{"compound": "SiO2 on the basal planes of 4H-SiC", "system": "Si atom (bonded to 3 O at 1.64 Å and 1 Si at 2.41 Å; 1.4 Å from the defect's centre; 2.6 Å into the amorphous SiO2 from the interface at the Si face (0001) of 4H-SiC) at an O vacancy (charge +2; 2.7 Å into the amorphous SiO2 from the interface at the Si face (0001) of 4H-SiC) in a stack", "method": "PBEsol ΔSCF on HSE06 geometries", "remark": "atoms' shifts narrowly missed their lab check; one small model of the interface; the frozen core made Si's shifts 12% too large in test molecules; includes this model's interface dipole", "Si 2p final-state shift with respect to the mean line in the interior of pristine 4H-SiC [eV]": 0.96}
{"compound": "a-ZrO2/a-SiO2 stack", "system": "Si atom (bonded to 1 H at 1.44 Å and 3 O at 1.60 to 1.64 Å; bonded to the added H; 3.0 Å into the amorphous SiO2 from the interface) at interstitial H (charge -1; 2.5 Å into the amorphous SiO2 from the interface) in a stack", "method": "PBEsol ΔSCF on HSE06 geometries", "remark": "atoms' shifts narrowly missed their lab check; one small model of the interface; the frozen core made Si's shifts 12% too large in test molecules", "Si 2p CLS, screening part (ref. mean line inside defect-free a-SiO2) [eV]": -0.17}